First-principles data

TbGeSe₃ (P2₁/c, #14) by r2SCAN+D4 -> ΔEf -1.18 eV atom⁻¹
NaV₂O₄F(001) (Pmmn, #59) by DFT (r2SCAN) -> surface energy per unit area 0.34 J m-2
Bi₂In₃O₈ (C2/m, #12) by DFT (r2SCAN) -> theoretical density 7.81 g/cc, decomposition energy ΔEd (compound minus competing phases) 101 meV/atom, atomization energy per atom 4.13 eV atom⁻¹, density of states at the Fermi energy 0.33 per eV per atom
Ni₂Zn₃Si(100) (Fd3̄m, #227) by DFT (r2SCAN) -> r2SCAN molecular adsorption energy of H₂O -0.56 eV
D019 WCo₃ by DFT (r2SCAN) -> calculated E_gap 0.00 eV
aluminium tantalate (I4₁md, #109) by the study of doping limits (r2SCAN, against HSE06's band edges) -> p-type pinning level E_pin − E_VBM 1.69 eV, n-type doping limit below the CBM 0.30 eV
ZrNi2P2 (I4/mmm) by DFT (r2SCAN) -> atomic volume 12.9 Å^3/atom
Zr₅TlB₈Bi (P3m1, #156) by r2SCAN+rVV10 -> net spin moment 0.00 Bohr magnetons per atom
Sc₃C₂ (C2/m, #12), dilute-limit O incorporation by DFT (r2SCAN) -> solution energy of O on the C site -7.60 eV, enthalpy of solution of O substituting for C at the solubility limit -0.75 eV, relaxation volume of O on the C site -5.5 Å³
BaPtO2 (Pnma) by DFT (r2SCAN) -> net spin moment 0.00 Bohr magnetons per atom
Ca₅SnS₆ (P3̄m1, #164), Hᵢ center by r2SCAN, against HSE06's band edges -> position of the defect's donor level below E_CBM 1.25 eV, acceptor CTL w.r.t. VBM 1.25 eV, depth ΔE of the deepest defect level from the closer of Ec and Ev 1.25 eV, E_f(H_i⁺, EF = E_VBM) 0.63 eV
terbium pyrogermanate (C2/m, #12) by hybrid DFT (HSE06) (remark: 4f levels left out) -> calculated minimum direct band gap 5.80 eV, calculated energy gap including spin-orbit interaction 5.80 eV
Co₄Ga₃Sn (Im3̄m, #229) by r2SCAN+rVV10 (remark: the magnetic order is undecided) -> net spin moment 0.32 Bohr magnetons per atom
Ta₄W₃As₂ (I4/mmm, #139) by DFT (r2SCAN) -> B0 132 GPa
RbAlSi (P4/nmm, #129) by r2SCAN+rVV10 -> theoretical density 2.96 g/cc, decomposition energy ΔEd (compound minus competing phases) -35 meV/atom, atomization energy per atom 3.26 eV atom⁻¹, density of states at the Fermi energy 0.16 per eV per atom
In4AlAs5 (R3m) by r2SCAN+rVV10 -> net spin moment 0.00 Bohr magnetons per atom
CALYO (Cmc2₁, #36) by hybrid DFT (HSE06) -> ΔEf -3.31 eV atom⁻¹
nickel monosilicide (P6₃/mmc, #194), ISPIN = 1 by DFT (r2SCAN) -> theoretical density 5.75 g/cc, atomization energy per atom 5.04 eV atom⁻¹, density of states at the Fermi energy 0.39 per eV per atom; vs experiment: NiSi (B31 (MnP type), Pnma): density = 5.86 g/cm³
Mg₄TeSe₃ (Pmn2₁, #31) by r2SCAN+rVV10 -> B0 47 GPa
SrAg₃₅ (P6̄m2, #187) by DFT (r2SCAN) -> atomic volume 17.8 Å^3/atom
Ca₁₅Pd(O₂)₁₆ (I4/mmm, #139) by DFT (r2SCAN) -> theoretical density 3.50 g/cc, decomposition energy ΔEd (compound minus competing phases) 158 meV/atom, atomization energy per atom 4.54 eV atom⁻¹
ScHf4N5 (R-3m) by DFT (r2SCAN) -> ΔEf -1.97 eV atom⁻¹
Bi₆VO₁₂ (R3̄, #148) by DFT (r2SCAN) -> G 25 GPa, Young's modulus of elasticity 69 GPa
Ba3Ge4Te (I4/mcm) by DD-r2SCANH with spin-orbit coupling -> bandgap difference (lowest direct − fundamental, DD-r2SCANH) 0.00 eV